Simulation summary

| Compound | System | Theory | Remark | Energy to incorporate Al from α-Al₂O₃ and H2O while expelling monoclinic HfO2 [eV per Al] |
|---|---|---|---|---|
| polar o-phase (Pca21) HfO2 (111) film with 6 layers of metal ions and vacuum on both sides | polar axis c, with 1 × (OH⁻ added on the positive face and H⁺ added on the negative face), doped with 1 Al for Hf and 1 interstitial H per 45 Å² cell, dopants in the outermost cation layer at the polarization's positive face | LDA on r2SCAN+rVV10 geometries | not checked against measurements | -0.568 |